Computed values

[r2SCAN+rVV10//rev-vdW-DF2] the reaction CoH(PF2)(PF3)2* → Co(PF2)(PF3)2* + H* on Al/Co-terminated CoAl(110) (remark: the same calculation in rev-vdW-DF2 missed its lab check; the program warned about an electronic state; the slab's lower magnetic state isn't used): Ea from the adsorbed reactant = 0.15 eV
[r2SCAN+rVV10//rev-vdW-DF2] cyclo[C(CCH₃)CCHCHCH]_ads → cyclo[C(CCH₂)CCHCHCH]_ads + H_ads at the Al/Ni-terminated NiAl(110) surface (remark: the same calculation in rev-vdW-DF2 missed its lab check): Ea from the adsorbed reactant = 0.57 eV